Simulation summary

Crystal; Theory; Remark; Relative total energy (R3m phase taken as zero) [meV per atom]
rocksalt silicon carbide; TPSS; doubtful: it includes the strain energy of another functional's geometry; 703.3